First-principles data

CuHgCdTe3 (space group C2/m), (104) surface by r²SCAN+rVV10 => surface energy 0.27 J/m²
orthorhombic Ta3Nb2O11ClF (space group Pmmn, No. 59) by r²SCAN+D4 => density 6.14 g/cm³, energy above competing phases 69 meV/atom, states at Fermi level 0.20 per eV per atom
trigonal GdIn3Ga8F36 (space group P321, No. 150) by HSE06 => computed band gap 7.09 eV
orthorhombic YTa2O5N (space group Pnma, No. 62) by r²SCAN => energy of formation -3.04 eV per atom
tetragonal Lu2O2Se (lutetium oxyselenide) (space group I4/mmm, No. 139) by HSE06 => computed band gap 2.66 eV
Zn4Te5S (space group Pmmn), no spin by r²SCAN => density 5.73 g/cm³, cohesive energy 2.31 eV/atom, states at Fermi level 0.07 per eV per atom
Sr3GeN3 (space group R-3) by HSE06 => computed band gap 0.79 eV
monoclinic Ti2WO7 (space group P2_1/m, No. 11) by r²SCAN+rVV10 => computed band gap 1.97 eV